When an O atom (neighbours Ga at 1.89 Å (which has 4 O), In at 2.05 Å (5 O), In at 2.22 Å (5 O); 1.94 Å from the defect) at an O vacancy holding one H (charge -1; as H on metal; the missing O was bonded to 2 In and 1 Ga; nearest metals Ga at 2.1 Å, Ga at 2.3 Å, In at 2.6 Å, In at 2.8 Å and In at 3.5 Å) in InGaZnO$_{4}$ (amorphous) is calculated with DFT (r2SCAN) (remark: not checked against measurements; a learned potential made the glass; it may ionize in a larger cell; metals trap two of the electrons, and in HSE06 such forms are almost never as stable as charge +1; without the cell's charged background, about 0.2 eV higher per unit of positive charge; with the core hole its sign may differ), the initial-state O 1s core-level binding energy shift relative to the O average in the defect-free film is 0.05 eV and the defect-induced initial-state shift in the O 1s binding energy of the same atom is 0.70 eV.